{"compound": "CsAlSbBr7", "space_group": "Cm", "method": "r2SCAN meta-GGA", "ρ_calc [g/cc]": 3.64, "decomposition energy ΔE_d (compound minus competing phases) [meV per atom]": 18, "cohesive energy E_c [eV per atom]": 2.86}
{"compound": "rhombohedral K2Ge4O7", "space_group": "R-3m", "method": "r2SCAN meta-GGA", "volume [Å³ per atom]": 17.1}